According to HISS, near-interface O vacancy in Al2O3/Al0.25Ga0.75N(0001) (N-face (000-1) Al0.25Ga0.75N/a-Al2O3 interface 2, site 1.7 Å into the Al2O3, bonded to 3 Al) (remark: one site in one model; the defect moves or rebonds away from this site; a lower structure may be missing; the same calculation in HSE06 missed its lab check) has a transition level above valence band of Al0.25Ga0.75N (+2/0) of 2.95 eV.
At the ωB97M-V/C-PCM//B3LYP-D4 level, the aqueous cleavage of the Si-O bond of SiF3-OSi(CH3)3 (a cluster model of a silylated oxide or low-k film) by HF (plus 3 explicit H2O, etchant conc. 1 M, proceeding associatively) (remark: this method missed its lab check) shows a Gibbs energy barrier at 25 °C (largest rise from the reactants or any minimum reached first) of 62.0 kJ/mol and a log10 of the Eyring rate per bond in s⁻¹ (25 °C, 1 mol/L of etchant) of 1.9.
According to transition-state theory on optB88-vdW//r²SCAN+rVV10, the reaction Mo(MeCp)(CO)2(NO) → Mo(MeCp)(CO)(NO)* + CO (Mo(MeCp)(CO)2(NO) = dicarbonyl(methylcyclopentadienyl)(nitrosyl)molybdenum) on O-terminated TiN(111) with 1 ML O on the sites of the next N layer and H on 1/3 of the O atoms (0.93 nm² supercell, gas pressure 10 Pa) (remark: r2SCAN+rVV10 missed its lab check on sticking probabilities; with estimated vibrations) has a log10 of the rate constant of the reaction from the adsorbed state in s⁻¹ (250 °C) of -4.0.
According to r²SCAN+rVV10, HCl adsorbed on the clean RuO2(110) surface (coverage 0.85 per nm², reacted: split into Cl (on Ru) and H (on O), 1 Cl-H bond opened) (remark: the slab's magnetism is unchecked; the slab's magnetism is probably much exaggerated) has a net Bader charge on the adsorbate's original atoms of 0.10 e, a work function change on adsorption of 0.32 eV and a magnitude of the adsorbate's Hirshfeld spin moment of 0.08 μB.
At the PBE0-D3(BJ)//ωB97X-D3(BJ) level, the gas-phase dissociative electron attachment e⁻ + BMe2(CH2tBu) → BMe(CH2tBu)⁻ + CH3 (remark: not checked against measurements) shows a thermochemical threshold energy at 0 K of 4.12 eV.
According to optB88-vdW//r²SCAN+rVV10, the reaction O-H* + Mo(cht)(CO)3 → O-Mo(CO)3(cht·H)* (Mo(cht)(CO)3 = tricarbonyl(cycloheptatriene)molybdenum) on amorphous MoO3, OH coverage 4.1 nm⁻² (native MoOx model) (simulation cell cross-section 1.46 nm²) (remark: not checked against measurements; one patch of a glass that a learned potential made) has a reaction energy (from the separated reactants to the adsorbed products, with the surface annealed) of -1.42 eV.
At the ωB97M-V/SMD//B3LYP-D4 with 12 explicit outer waters level, the uncharged aqueous species [MoO2F2(H2O)2] (S = 0 state in an octahedral environment) shows a total intrinsic atomic orbital charge on the outer waters of 0.18 e.
At the r²SCAN + spin-orbit coupling level, TaRhP (Pnma, orthorhombic) (after r2SCAN structural relaxation, unit cell with b < a < c) shows a mean Fermi velocity of 3.06 ×10⁵ m/s.
At the DD-PBE0 + transition-state theory with r²SCAN prefactors level, an O vacancy in amorphous In-Ga-Zn oxide (In:Ga:Zn = 1:2:1) (171-atom sample no. 1) (remark: a learned potential made the glass; not checked against measurements) shows a log10 of the defect's diffusivity in cm²/s (at 100 °C, Fermi level at the conduction band minimum, with trapping at charge 0) of -28.9, a log10 of the defect's diffusivity in cm²/s (at 200 °C, Fermi level at the conduction band minimum, with trapping at charge 0) of -22.7, a log10 of the defect's diffusivity in cm²/s (at 300 °C, Fermi level at the conduction band minimum, with trapping at charge 0) of -18.7 and a log10 of the defect's diffusivity in cm²/s (at 400 °C, Fermi level at the conduction band minimum, with trapping at charge 0) of -15.8.
At the r²SCAN+rVV10 level, a 3-layer stack of BN in Ab Ca Ab stacking (bottom-up stacking notation, uppercase anions, clamped-ion calculation in an external out-of-plane field D/ε0 (up is positive)) (remark: not checked against measurements) shows a computed band gap at -0.4 V/nm of 5.019 eV, a computed band gap at 0 V/nm of 5.028 eV and a computed band gap at 0.4 V/nm of 5.019 eV.
According to DFT-r2SCAN, Pd on Ag's site in Ag (Fm-3m) (108-site supercell) has a Bader charge of Pd of -0.24 e, a shortest Pd-Ag distance of 2.88 Å, a displacement of Pd off the lattice site of 0.00 Å, a coordination number of Pd of 12, a relaxation volume of -3.5 Å³ and an isotropic value of the elastic dipole tensor of -2.2 eV.
According to DFT-r2SCAN, InGaZnO4 (R3m) with La on 25% of the Zn sites (3.1×10²¹ cm⁻³) (crystal with Ga and Zn in separate layers, periodic array of neutral dopants, at the undoped r2SCAN lattice, no spin-orbit coupling) (remark: not checked against measurements) has a Fermi level above the conduction band edge (undoped host with as many electrons in jellium) of 1.997 eV.
According to rev-vdW-DF2, C substituting for one Ni atom 2.0 Å beneath the (111) surface of ferromagnetic Ni (C moves off-site on relaxation) (remark: this method missed its lab check on pure metals) has a substitution energy (C taken from gaseous CH4 minus 2 H2, Ni returned to ferromagnetic solid Ni) of 2.75 eV and a segregation energy (from the like site 4.0 Å deep, negative if this site is favored) of -0.38 eV.
According to ωB97M-V/C-PCM//B3LYP-D4, Si–N bond cleavage in SiF3-NH2 (silicon nitride cluster model) via acid hydrolysis with aqueous H3O⁺ (plus 3 explicit H2O, etchant conc. 1 M, proceeding associatively) (remark: this method missed its lab check; probably too high, as the hydronium must stay beside the bond; ωB97M-V's Si-N barriers are far below those from measured etch rates) has a Gibbs energy barrier at 25 °C (largest rise from the reactants or any minimum reached first, even off the path) of 72.1 kJ/mol and a log10 of the Eyring rate per bond in s⁻¹ (25 °C, 1 mol/L of etchant) of 0.2.
At the r²SCAN + T-matrix and Boltzmann transport level, Pt on the In site in zinc-blende indium phosphide (BTE-RTA, T = 300 K, q = -1, n_def = 1e20 cm⁻³, carrier-phonon scattering not included) (remark: this method missed its lab check on dopants that give free carriers; the defect's scattering is probably a little low; rough, as its electronic state depends on the k-points) shows a phonon frequency (below which 50% of the heat is carried) of 0.89 THz and a phonon mean free path (below which 50% of the heat is carried) of 390 nm.
According to r²SCAN+rVV10//rev-vdW-DF2, the sublimation Ga2(mmp)2Cl4(s) → Ga2(mmp)2Cl4(g) (molecular solid, space group: P21/c, formula units per primitive cell: 2) (remark: the same calculation in rev-vdW-DF2 missed its lab check on differences between like compounds) has a static sublimation energy (no vibrations) of 150.8 kJ/mol and a sublimation enthalpy at 298 K of 145.7 kJ/mol.
At the r²SCAN ΔSCF on r²SCAN+rVV10 geometries level, a Hf atom (bonded to 4 Cl, and to 2 O of the surface) of intact adsorbed HfCl4 on hydroxylated m-HfO2(-111) with terminal and bridging OH coverages of 2.3 and 2.3 nm⁻² (surface coverage 0.76 nm⁻²) (remark: not checked against measurements; partly dissociated, with a bond stretched by over 18%; at best metastable, as a reacted form is lower; a bond of the surface opens; less sure for a transition metal in a compound) shows a core-level Hf 4f7/2 binding-energy shift (relative to Hf bonded to 4 Cl in gaseous HfCl4) of -2.26 eV, an initial-state part of the Hf 4f7/2 shift (relative to Hf bonded to 4 Cl in gaseous HfCl4) of -1.11 eV and a final-state (screening) part of the Hf 4f7/2 shift (relative to Hf bonded to 4 Cl in gaseous HfCl4) of -1.15 eV.
At the DFT-r2SCAN level, the C-C pair (C_{Si}–C_{Si}) in 4H-silicon carbide (4H polytype, charge +2, C1 symmetry, local vibrational mode: the highest of 4 found about its light atoms, mainly a stretch of C-C) (remark: the structure may be metastable in r2SCAN; the structure changed as it relaxed; further local modes may be missing) shows an isotope shift of the harmonic wavenumber (¹³C in place of ¹²C at both of the defect's C) of -21.8 cm-1 and an isotope shift of the harmonic wavenumber (¹³C in place of ¹²C at a C 1.50 Å from the defect's C) of -16.4 cm-1.
At the RPBE level, interstitial C at the metastable form of the coincidence interface of Al-terminated θ-CuAl2(001) with N-terminated WC-type TaN(0001) (areal solute density 1/1.08 nm⁻², commensurate 3:15 surface cells, θ = 15°, ε(TaN) = 0.1%, -3.7%) (remark: the same calculation in r2SCAN missed its lab check; an idealized interface, with no sites tried inside the TaN; the clean interface may be only metastable; a lower structure may exist; the fracture surfaces are metastable; a lower, rearranged form isn't counted; the conductor would break within itself first) shows a Rice-Wang change in the work of separation per solute atom (negative if embrittling) (solute on the CuAl2 fracture surface) of -0.15 eV.
At the HSE06 on r²SCAN geometries level, a Ga atom (with a share of the trapped electrons; neighbours O at 1.85, 2.04 and 2.09 Å; nearest metal Zn at 2.61 Å; 1.56 Å from the defect) at an O vacancy holding one H (charge -1; as H on metal; the missing O was bonded to 2 Ga and 1 Zn; nearest metals Ga at 1.6 Å, Zn at 1.7 Å, Ga at 2.1 Å, Ga at 3.1 Å and Zn at 3.5 Å) in amorphous InGaZnO4 (cooled at 3 K/ps) (remark: such values missed their lab check; a learned potential made the glass; it may ionize in a larger cell; metals trap two of the electrons, and in HSE06 such forms are almost never as stable as charge +1) shows a quadrupole coupling C_Q of ⁷¹Ga of -30.8 MHz and a field-gradient asymmetry η of 0.79.
At the r²SCAN+rVV10 level, a free-standing (001) film of 6 cation layers cut from antipolar orthorhombic (Pbca) Hf0.5Zr0.5O2 (indexed on a 10.0 × 5.2 × 5.1 Å cell, Hf and Zr in alternate planes, at +3% biaxial strain, bare) (remark: not checked against measurements) shows an in-plane stress along the cell's 5.39 Å edge (of the equally strained bulk crystal, positive if tensile) of 14.53 GPa, an in-plane stress perpendicular to the cell's 5.39 Å edge (of the equally strained bulk crystal, positive if tensile) of 13.25 GPa, an in-plane shear stress magnitude along the cell's 5.39 Å edge (of the equally strained bulk crystal) of 0.01 GPa, a surface stress along the cell's 5.39 Å edge (positive if tensile) of -3.85 N/m, a surface stress perpendicular to the cell's 5.39 Å edge (positive if tensile) of -3.99 N/m and a magnitude of the shear surface stress along the cell's 5.39 Å edge of 0.01 N/m.
At the RPBE//rev-vdW-DF2 level, an adsorbate layer of PF3 on NiAl(100) with Al termination (cell cross-section 1.0 nm^2) (remark: not checked against measurements) shows a mean adsorption energy per adsorbate (negative if bound) (1.0 per nm²) of -1.61 eV, a mean adsorption energy per adsorbate (negative if bound) (2.0 per nm²) of -1.53 eV and a mean adsorption energy per adsorbate (negative if bound) (3.0 per nm²) of -1.46 eV.
At the binary-encounter-Bethe (BEB) theory on Hartree-Fock orbitals with an ωB97M-V threshold level, gaseous AsCl2(SMe) (name: dichloro(methanethiolato)arsine) (remark: not checked against measurements) shows a peak total electron-impact ionization cross section of 15.9 Å² and an electron energy at the peak of the ionization cross section of 67 eV.
According to transition-state theory on rev-vdW-DF2//r²SCAN+rVV10, (ethylcyclopentadienyl)(pyrrolyl)ruthenium adsorbed on a full inhibitor layer of butanethiol (bound by BuSH → C4H9S* + ½ H2; 5.7 per nm²), less one molecule per cell, on clean (0001) surface of ruthenium (simulation cell cross-section 1.57 nm²) (remark: not checked against measurements; with estimated vibrations) has a log10 of the rate constant of molecular desorption in s⁻¹ (150 °C) of 12.5.